Calculated properties

* HfO2/nitrided SiO2 on Si(001), Hf atom (bonded to 1 N at 2.05 Å and 6 O at 2.05 to 2.51 Å; 0.3 Å into the amorphous SiO2 from the SiO2/HfO2 interface nearest the channel's lower face) in a stack: HSE06 ΔSCF (remark: atoms' shifts narrowly missed their lab check; one small model of the interface; a final state kept from drawing electrons into an empty level; the frozen core made Hf's shifts 21% too large in test molecules; includes this model's interface dipole) core-level shift (CLS) of Hf 4f from its mean binding energy at interior sites of the amorphous HfO2 0.33 eV
* amorphous HfO2 on amorphous In2O3, Hf atom (bonded to 5 O at 1.89 to 2.17 Å; 3.2 Å from the defect's centre; 2.2 Å into the amorphous HfO2 from the interface) at an O vacancy with 2 La in place of 2 Hf beside it (charge +2; 1.5 Å into the amorphous HfO2 from the interface) in a stack: HSE06 ΔSCF (remark: atoms' shifts narrowly missed their lab check; one small model of the interface; includes a wider rearrangement of the stack; the frozen core made Hf's shifts 21% too large in test molecules) change in the same atom's Hf 4f binding energy on introducing the defect -0.03 eV